First-principles data

formula, case, theory, remark, infrared band strength per cell for out-of-plane polarisation [km/mol]
α-cristobalite SiO2(101) with 4.9 single silanols per nm², "band of the antisymmetric C-H stretch of CH3 bonded to C (4 modes per cell) at the reacting site after the step O-SiMe3* + SiH2(NEt2)2 → O-SiH2(NEt2)* + SiMe3(NEt2) (earlier: SiMe3(NMe2) binds at O-H and loses NMe2 as HNMe2), 1.6 nm² cell", DFT (PBEsol), not checked against measurements; the product may have lower forms, 16